Simulation summary

formula & symmetry & case & theory & remark & result \\
\hline
tetragonal RuCuAl4 intermetallic & P4/mmm, No. 123 & - & DFT-PBE & - & average DOS within approximately ±0.4 eV of the Fermi level 0.378 states/eV per atom \\
cubic KLi intermetallic & Pm-3m, No. 221 & - & PBE+rVV10L & - & average DOS within approximately ±0.4 eV of the Fermi level 0.646 states/eV per atom; Drude plasma energy ħω_p averaged over directions 4.248 eV; direction-averaged ρλ 19.24 10⁻¹⁶ Ω m² \\
Hf3TiNb2N6 & C2/m & - & PET-OMAD-S (machine-learned potential) & without LO-TO splitting & top zone-centre optical mode 608 cm^-1 \\
CoCuAl3 & P3m1 & - & SevenNet-l3i5 (machine-learned potential) & without LO-TO splitting & top zone-centre optical mode 356 cm^-1 \\
triclinic Cu2Al5 intermetallic & P-1, No. 2 & (0 1 0) surface plane, 5.7 Å film & DFT-PBE & - & average DOS within approximately ±0.2 eV of the Fermi level 0.416 states/eV per atom \\
trigonal Ge2SiSn3 & P3m1, No. 156 & neutral vacancy on the Ge sublattice (next to 1 Ge and 3 Si), 24-atom cell, from the pure elements & DFT-PBE & doubtful: it includes the strain energy of another functional's geometry & formation energy E_f 0.66 eV \\
trigonal CdSSeZn & P3m1, No. 156 & Se-site Bi (next to 3 Cd and 1 Zn), 1 in 8 & DFT-PBE & doubtful: the moment doesn't fit the electron count, so bands are partly filled on this k-mesh & cell spin magnetic moment 0.669 Bohr magnetons; largest local magnetic moment (spin contribution) 0.195 Bohr magnetons \\
trigonal Cd3SSeTe & P3m1, No. 156 & Cd-site Ga (site 6 of 6), 1 in 18 & DFT (LDA) & doubtful: the moment doesn't fit the electron count, so bands are partly filled on this k-mesh & cell spin magnetic moment 0.543 Bohr magnetons; largest local magnetic moment (spin contribution) 0.100 Bohr magnetons \\